## AgHP2O6 (R32, rhombohedral)
PBEsol+D3(BJ) results
calculated electronic band gap: 0.00 eV